{"formula": "ordered Bi2Te1.5S1.5", "case": "ultrathin sheet", "xc": "PET-OMat-S (machine-learned potential)", "E_mix (reference: Bi2Te3 and Bi2S3 sheets of the same type) [meV per atom]": 35.83}